{"formula": "Ti12AgZn3", "sg": "P4/mmm", "case": "Au substituting for Zn (site 2 of 2), 1 in 6", "xc": "SevenNet-l3i5 (machine-learned potential)", "substitution energy [eV]": -0.52}
{"formula": "chalcopyrite AlCuSe₂", "sg": "#122", "case": "substitutional As impurity at the Cu site, 1 in every 10 substituted", "xc": "DFT-r2SCAN", "substitution energy [eV]": 2.67}
{"formula": "Sc₄GeTe₃", "sg": "#65", "case": "substitutional Br impurity at the Te site (site 2 of 2), 1 in every 12 substituted", "xc": "DFT-PBEsol", "substitution energy [eV]": 0.30}
{"formula": "V₂CaO₅", "sg": "#11", "case": "substitutional Pb impurity at the vanadium site, 1 in every 8 substituted", "xc": "DFT-HSE06", "substitution energy [eV]": 7.33}
{"formula": "Sr2IrPt3Ga4", "sg": "C222", "case": "In substituting for Ga (site 3 of 3), 1 in 12", "xc": "PET-MAD-S 1.6 (machine-learned potential)", "substitution energy [eV]": 0.74}
{"formula": "ordered Zr₀.₅Ti₀.₅SiO₄", "sg": "#8", "case": "substitutional Hf impurity at the Ti site, 1 in every 4 substituted", "xc": "optB88-vdW", "remark": "doubtful: it includes the strain energy of another functional's geometry", "substitution energy [eV]": -1.37}
{"formula": "ordered Hf₀.₅Zr₀.₅S₁.₅Te₀.₅", "sg": "#164", "case": "substitutional Cl impurity at the S site (site 3 of 3), 1 in every 18 substituted", "xc": "MS0", "remark": "doubtful: it includes the strain energy of another functional's geometry", "substitution energy [eV]": 0.03}
{"formula": "PbPt₅Si", "sg": "#123", "case": "substitutional Bi impurity at the Si site, 1 in every 4 substituted", "xc": "AM05", "remark": "doubtful: it includes the strain energy of another functional's geometry", "substitution energy [eV]": 3.87}
{"formula": "ordered Ge₀.₇₅Si₀.₂₅", "sg": "#160", "case": "substitutional As impurity at the Ge site (site 4 of 12), 1 in every 36 substituted", "xc": "r²SCAN+SOC", "remark": "doubtful: it includes the strain energy of another functional's geometry", "substitution energy [eV]": 0.74}
{"formula": "TiRhAs", "sg": "Pnma", "case": "Hf substituting for Ti, 1 in 8", "xc": "r²SCAN-L", "remark": "doubtful: it includes the strain energy of another functional's geometry", "substitution energy [eV]": -0.25}
{"formula": "CsNaTiO3", "sg": "Cmcm", "case": "Se substituting for O (6-fold site), 1 in 24", "xc": "DFT-HSE06", "substitution energy [eV]": 2.83}
{"formula": "TiAu2", "sg": "I4/mmm", "case": "Rh substituting for Au, 1 in 18", "xc": "DFT-r2SCAN", "substitution energy [eV]": -0.71}